Calculated properties

LAK on r2SCAN geometries run on low-density amorphous InGaZnO₄ (4.75 g/cm³), O atom (bonded to 2 In and 1 Zn at 1.93 to 2.18 Å), defect-free quenched configuration #3 (remark: such values missed their lab check; a learned potential made the glass; the sign means little, as η is near 1) finished: C_Q (e²qQ/h) of ¹⁷O = -3.81 MHz